Calculated properties

Crystal, Symmetry, Case, Theory, Result
Pd7ZnSb2As2, C2/m, "Al_Zn defect, 1 of 4 replaced", DFT-PBEsol, ΔE_sub -1.4 eV
Zr4I8BrCl3, Cm, -, r²SCAN+D3(BJ), average volume per atom 36 A^3/atom